Simulation summary

Calculations on triclinic Mg2MoO5 [#2] with DFT-r2SCAN yield a theoretical E_gap of 3.08 eV.
With DFT-HSE06, we obtain for wurtzite ZnSe [P63mc] a theoretical E_gap of 2.38 eV. In the lab, it shows a band gap of 2.8 eV (wurtzite).